Calculated properties

formula	theory	shortest Sc-C distance to the leaving ligand in the reactant [Å]	longest scandium-carbon distance to the departing ligand in the reactant [Å]	total Mayer-Wiberg bond order to the leaving ligand	Bader charge of the leaving ligand in the reactant [e]	unrelaxed electronic dissociation energy [kJ/mol]
gas-phase reaction Sc(MeCp)3 → Sc(MeCp)2 + MeCp	PBE0-D3(BJ)	2.497	2.650	0.96	-0.61	392